Computed values

With DFT-r2SCAN, we obtain for Ag$_{4}$SnSb (P4mm) a V/N of 20.7 Å3/atom.